TiC (Fm-3m, #225), Au_C defect; r2SCAN (remark: not checked against measurements); E_sol(Au), μ_Au = E_bulk(Au), μ_C = E(diamond): 4.84 eV
HfSiO4 (I41/amd, #141), diffusion of interstitial boron, path: the lowest for long-range travel along one line, charge -1; HSE06 (remark: not checked against measurements); migration energy: 1.35 eV
gaseous ZnMe(OSiMe3), name: methyl(trimethylsiloxo)zinc; binary-encounter-Bethe (BEB) theory on Hartree-Fock orbitals with an ωB97M-V threshold (remark: not checked against measurements); Maxwellian electron-impact ionization rate coefficient at T_e = 2 eV: 4.1e-16 m³/s; Maxwellian electron-impact ionization rate coefficient at T_e = 3 eV: 3.4e-15 m³/s; Maxwellian electron-impact ionization rate coefficient at T_e = 5 eV: 2.3e-14 m³/s; Maxwellian electron-impact ionization rate coefficient at T_e = 10 eV: 1.3e-13 m³/s
α-cristobalite SiO2(101) with 4.9 single silanols per nm², C atom (in C10H26HfN3; bonded to 3 H and C; one of 5 alike) of the adsorbed product of the step O-Hf(NEt2)3* → O-Hf(NHEt)(NEt2)2* + CH2=CH2 (earlier: Hf(NEt2)4 binds at O-H and loses NEt2 as HNEt2), coverage 0.61 per nm²; HSE06 ΔSCF on r2SCAN+rVV10 geometries (remark: its lab check passed, but had no case like this; the product may have lower forms); E_B(C 1s) (adsorbate-free surface E_vac = 0, calibrated to one experimental line): 289.92 eV
missing O atom with F added, near the boundary of amorphous SiO2 on amorphous InGaZnO4 (model 2), in the amorphous InGaZnO4, 2.3 Å away from interface 1; HISS (remark: one site in one model; the defect moves or rebonds away from this site; an unsure charge correction; a lower structure may be missing; not checked against measurements); detachment energy of fluorine as a free atom when the Fermi level lies at the valence band edge of amorphous InGaZnO4: 0.73 eV; binding energy E_b referenced to an isolated F atom, positive for a bound state, for the Fermi level at the middle of the amorphous InGaZnO4 band gap: 2.50 eV; energy gain on capture of a free F atom (positive if bound), Fermi level at the a-InGaZnO4 conduction band minimum: 4.28 eV
ZnInGaO4 (R3m, #160), As_Ga defect, ordered approximant, 1e20 defects/cc, each with charge +2, excl. free-carrier scattering, directional avg.; PBEsol (partly with r2SCAN force constants) + T-matrix and Boltzmann transport (remark: the same calculation in r2SCAN missed its lab check on dopants that give free carriers; the real, disordered material conducts heat much less well); κ_lat at room temperature with the defects modeled as pure mass disorder: 23.2 W m-1 K-1
HfZrO4 (P21, #4), F_O defect, chemically ordered alloy, host site 2a with 2 Zr/1 Hf/1 O coordination, d_avg = 2.21 Å; r2SCAN; N_unpaired (q = +1): 0.0; N_unpaired (q = 0): 1; N_unpaired (q = -1): 0.0
gaseous SnBrI2, name: bromodiiodotin; CCSD(T)//ωB97X-D3(BJ) (remark: not checked against measurements; probably a little low, as the bonds to iodine come out too short); E(neutral) − E(anion) with both at the neutral equilibrium geometry: 3.21 eV; vertical detachment energy of the anion: 4.16 eV
the gas-phase addition MoO2F2 + SiH4 → MoO(SiH3)(OH)F2; CCSD(T)//ωB97X-D3(BJ) (remark: not checked against measurements); enthalpy change from reactants to products at 298 K: 56.7 kJ/mol
amorphous indium gallium zinc oxide (In:Ga:Zn = 5:1:6 in atomic ratio) with interstitial hydrogen, structure 4, 162 atoms per cell, E_F = E_C, μ = ½E(H2); r2SCAN (remark: a learned potential made the glass; the activation energy is too high, to judge by measurements); E_f + E_m (lowest formation energy, long-range migration barrier), q = +1: -0.13 eV
gas-phase dissociative electron attachment e⁻ + CoCl2(NCMe) → CoCl2⁻ + MeCN, NCMe: acetonitrile; B2GP-PLYP-D3(BJ)//ωB97X-D3(BJ) (remark: not checked against measurements; spin-contaminated); thermochemical threshold E_th(0 K): -1.78 eV
Si(111), with one OH on each top Si atom, reaction O-H* + HfCl4 → O-HfCl3* + HCl (first ligand exchange), in-plane supercell area 1.15 nm²; HSE06-D3(BJ)//r2SCAN+rVV10 (remark: not checked against measurements); adsorption energy of the reactant before it reacts (negative values mean binding): -1.17 eV; reaction energy after desorption of the gaseous product, relative to the separated reactants: -1.14 eV; reaction energy ΔE, separated reactants → adsorbed products (before desorption): -1.21 eV; E_des (product): 0.07 eV